Simulation summary

yttrium rhodium germanide Y4Rh9Ge5 (space group R-3m), (0001)-oriented surface, outermost layer a half layer of Ge, subsurface Y by r2SCAN -> perpendicular relaxation of the outermost germanium atoms away from the slab's central plane -0.12 angstrom